First-principles data

Compound & Symmetry & Theory & N(E$_F$) [per eV per atom] \\
\hline
Nb12InSb3 & Pmmm & r2SCAN meta-GGA & 1.06 \\
monoclinic GaAuBa$_4$ & C2/c, no. 15 & r2SCAN meta-GGA & 0.80 \\
tetragonal ZnPt$_3$La$_2$Ge$_4$ & P$\bar{4}$m2, no. 115 & r2SCAN meta-GGA & 0.36 \\
monoclinic Co$_4$MnCr & C2/m, no. 12 & r2SCAN meta-GGA & 0.59 \\
rhombohedral Au$_2$PtNi & R3m, no. 160 & r2SCAN meta-GGA & 0.42 \\
tetragonal Sn$_9$MgLa$_2$ & P4/mmm, no. 123 & r2SCAN meta-GGA & 0.52 \\
orthorhombic Cu$_3$Ni & Cmmm, no. 65 & r2SCAN meta-GGA & 0.45 \\
tetragonal BiSm$_2$O$_2$ & I4/mmm, no. 139 & r2SCAN meta-GGA & 0.13 \\
hexagonal In$_3$CuY$_8$ & P6$_3$mc, no. 186 & r2SCAN meta-GGA & 0.76 \\
tetragonal ordered Mg$_{0.5}$Zn$_{0.5}$Ga$_3$ & P4/mmm, no. 123 & r2SCAN meta-GGA & 0.31 \\
tetragonal Ir$_3$NiLa$_2$Ge$_4$ & P$\bar{4}$m2, no. 115 & r2SCAN meta-GGA & 0.52 \\
tetragonal PdVTi$_2$N & P4/mmm, no. 123 & r2SCAN meta-GGA & 0.34 \\